Computed values

crystal, symmetry, case, method, remark, result
CrPtNi3, "C2/m, No. 12", -, DFT (r2SCAN), -, a 12.95 angstrom; lattice parameter b 3.616 angstrom; unit cell dimension c 5.051 angstrom; ρ_calc 12.12 g/cm³; mean distance to the closest neighbouring atom 2.419 angstrom; lattice angle β of the conventional cell 101.4 deg
PtSn2, "P21/c, No. 14", -, r²SCAN-L, doubtful: it includes the strain energy of another functional's geometry, heat of formation -0.4 eV/atom
wurtz-stannite Ag2CdSiS4, -, "Mg_Ag, on 1 of 8 sublattice sites", DFT (r2SCAN), -, energy of substitution -0.9 eV
BaCdOPo (11-20) surface, "P63mc, No. 186", d_slab = 11.1 Å, HISS, -, ionisation energy 5.1 eV
H4NI, P4/nmm, "S substituting for I, 1 in 8", HSE06+D3, doubtful, calculated max. energy gap near EF 2.310 eV
AuNiSb (110) surface, "F-43m, No. 216", d_slab = 6.4 Å, PBEsol+DMFT, -, largest persistent d-electron local moment in the paramagnet 0.118 Bohr magnetons; maximum instantaneous local moment of a d shell 0.968 Bohr magnetons; quasiparticle mass enhancement factor m*/mb 1.312
Ca3Hf2TaN6 (100) surface, "C2/m, No. 12", d_slab = 13.9 Å, hybrid DFT (HSE06), -, E_vac − EF 1.5 eV
LiSnS2 (10-10) surface, "R-3m, No. 166", d_slab = 8.7 Å, DFT (r2SCAN), -, specific surface energy 0.3 J m⁻²
ordered Sb2Se1.5Te1.5 (010) surface, "Immm, No. 71", d_slab = 9.1 Å, DFT (PBEsol), -, mean distance to the closest neighbouring atom 2.856 angstrom; slab thickness between the outermost nuclei 6.077 angstrom; shortest nearest-neighbor distance 2.742 angstrom
Cd2HgSSe2, "Cmc21, No. 36", -, DFT (r2SCAN), -, mean atomic volume 28 Å³/atom
TiIrRh, "P2/c, No. 13", -, hybrid DFT (HSE06), -, average DOS within approximately ±0.4 eV of the Fermi level 0.443 states/eV per atom
La2CuSi2 (010) surface, "C2/m, No. 12", d_slab = 6.3 Å, HISS, -, calculated band-gap energy 0.0 eV